Calculated properties

GaAs (F-43m, no. 216), Ni_i at the 90° As-core Shockley partial, Burgers vector 1/6⟨112⟩, line along ⟨110⟩, glide plane (111), core structure: glide set, with the double-period reconstruction, one defect per 16.0 Å of line
functional: r²SCAN
remark: not checked against measurements
bulk defect level (+1/0) above E<sub>v</sub>: 0.17 eV

Si (Fd-3m), interstitial Mg at the 90° Shockley partial, Burgers vector 1/6⟨112⟩, line along ⟨110⟩, glide plane (111), core structure: glide set, with the double-period reconstruction, one defect per 15.4 Å of line
functional: r²SCAN
remark: not checked against measurements
charge transition level ε(+2/+1) at the dislocation core, relative to the bulk VBM: 0.28 eV
bulk defect level (+2/+1) above E<sub>v</sub>: 0.58 eV

SiC (P6<sub>3</sub>mc, no. 186), Ni_Si at the Si core of the basal-plane 30° Shockley partial dislocation, 4H polytype, Burgers vector 1/3⟨1-100⟩, line along ⟨11-20⟩, glide plane (0001), core structure: glide set, with its core atoms paired along the line, one defect per 12.3 Å of line
functional: r²SCAN
remark: not checked against measurements
charge transition level ε(0/-1) at the dislocation core, relative to the bulk VBM: 1.42 eV
bulk defect level (+1/0) above E<sub>v</sub>: 0.33 eV
bulk defect level (0/-1) above E<sub>v</sub>: 0.77 eV
bulk defect level (-1/-2) above E<sub>v</sub>: 2.13 eV